At the ωB97M-V/SMD//B3LYP-D4 level, the second transition state in the aqueous cleavage of the Si-H bond of Si(CH3)3-H (a cluster model of hydrogen-rich SiC or SiCO) by F⁻ (3 further explicit waters, etchant at 1 mol/L, associative path; at this point: Si-H breaks) shows a Si(central)–H(leaving) Wiberg index of 0.14, an IAO net charge q(Si) of the central atom of 1.57 e and an IAO-derived partial atomic charge on the H being displaced of -0.51 e. According to ωB97M-V/SMD//B3LYP-D4, the second transition state in the aqueous cleavage of the Si-H bond of Si(SiH3)F2-H (a cluster model of silicon) by F⁻ with NH4⁺ (3 further explicit waters, etchant at 1 mol/L, its parts already together, associative path; at this point: Si-H breaks and 3 H transfers) has a Si(central)–H(leaving) Wiberg index of 0.46, an IAO net charge q(Si) of the central atom of 1.51 e and an IAO-derived partial atomic charge on the H being displaced of -0.30 e. At the ωB97M-V/SMD//B3LYP-D4 level, the second intermediate in the aqueous oxidation of the Si-H bond of SiH(GeH3)(OH)-H (a cluster model of SiGe) by peracetic acid (3 further explicit waters, etchant at 1 mol/L, multistep oxidation; at this point: adduct) shows a Si(central)–H(leaving) Wiberg index of 0.92, an IAO net charge q(Si) of the central atom of 0.84 e and an IAO-derived partial atomic charge on the H being displaced of -0.16 e. According to ωB97M-V/SMD//B3LYP-D4, the first transition state in the aqueous cleavage of the Si-H bond of Si-H on the dimer of a nine-atom cage cut from Si(100) and capped with H (a cluster model of silicon) by NH2O⁻ (3 further explicit waters, etchant at 1 mol/L, associative path; at this point: Si-O forms) has a Si(central)–H(leaving) Wiberg index of 0.93, an IAO net charge q(Si) of the central atom of 0.17 e, an IAO-derived partial atomic charge on the H being displaced of -0.10 e and a Si-O WBO (bond being formed) of 0.12.